Simulation summary

HSE predicts that Cl(Br) (5-fold site) in Br4FeNa2 (Cmmm) (with 12.5% chlorine) has a total spin moment per cell of 8 μB and a max. atomic spin moment ms of 3.718 μB.
r²SCAN predicts that Sr(Hf)^× in Ba2Hf2O7Sr (I4/mmm) (24-atom supercell) has a total spin moment per cell of 2 μB and a max. atomic spin moment ms of 0.381 μB.
r²SCAN+rVV10 predicts that Ru(Mn) in a sheet of Mn2NiO8 (on 1 of 6 sublattice sites) has a total spin moment per cell of 7 μB and a max. atomic spin moment ms of 1.475 μB.
r²SCAN predicts that Sb substituting for S (site 1 of 4) in AgHgPS4 (Pc) (1 in 16) has a total spin moment per cell of 1 μB and a max. atomic spin moment ms of 0.277 μB.
HSE predicts that La(Hf) in HfO4Sn (Pmn21) (on 1 of 4 sublattice sites) (remark: doubtful) has a total spin moment per cell of 0.500 μB and a max. atomic spin moment ms of 0.106 μB.
HLE17 gives Ge(Se) in Ag3NO3Se (R3c) (on 1 of 4 sublattice sites) a total spin moment per cell of 2.001 μB and a max. atomic spin moment ms of 0.752 μB.
GGA-PBEsol predicts that V(Cd)^× (site 2 of 4) in Cd2MgO4Zn (P3m1) (48-atom supercell) (remark: doubtful: the moment doesn't fit the electron count, so bands are partly filled on this k-mesh) has a total spin moment per cell of 1.296 μB and a max. atomic spin moment ms of 0.289 μB.
r²SCAN gives Cr9Li2Si16 (C2) (mid pair) a total spin moment per cell of 6 μB, a max. atomic spin moment ms of 0.834 μB and a defect pairing energy (negative when pairing is favourable) of 0.170 eV.
r²SCAN+rVV10 gives La(Sr) in double perovskite CoNbO6Sr2 (Fm-3m) (on 1 of 8 sublattice sites) (remark: doubtful: the cells may be in different spin or electronic states, so their differences needn't come from the stated change) a total spin moment per cell of 15 μB.
r²SCAN predicts that Au substituting for Zn (site 4 of 4) in Cd4Zn4Se7Te (Pm) (1 in 8) (remark: doubtful: the moment doesn't fit the electron count, so bands are partly filled on this k-mesh) has a total spin moment per cell of 0.716 μB and a max. atomic spin moment ms of 0.156 μB.
DFT-LDA predicts that Pb(In) in As3Ga4In2Sb3 (P31m) (on 1 of 6 sublattice sites) (remark: doubtful) has a total spin moment per cell of 0.292 μB and a max. atomic spin moment ms of 0.051 μB.
r²SCAN+D3(BJ) gives Ge(Al) in Al2Ca2Se5 (P-3m1) (on 1 of 8 sublattice sites) (remark: doubtful: the moment doesn't fit the electron count, so bands are partly filled on this k-mesh) a total spin moment per cell of 0.556 μB and a max. atomic spin moment ms of 0.113 μB.